DFT results

| crystal | symmetry | functional | result |
|---|---|---|---|
| AlB2N3 | #8 | rev-vdW-DF2 | mean atomic volume 9.0 Å^3/atom |
| Ga8TeSe7 | P3m1 | PBE+D3(BJ) | enthalpy of formation -0.51 eV atom⁻¹ |